Computed values

Q: What does r²SCAN give for Sc4Pd2ZnAl (R-3m)?
A: The mean Sc Bader volume is 11.6 Å3, the mean Pd Bader volume is 27.8 Å3, the mean Zn Bader volume is 23.1 Å3 and the mean Al Bader volume is 22.9 Å3.

Task: estimate the r²SCAN result for SmRh2B2C (I4/mmm).
Answer: avg. Im ε_inter for λ from 800 to 2500 nm 23